carbon (C) (space group Fd-3m) was studied in non-SCC DFTB+LJ (tight binding) (remark: doubtful: it includes the strain energy of another functional's geometry), where its relative energy E<sub>rel</sub> (reference: P63/mmc structure) equals 218.2 meV atom⁻¹.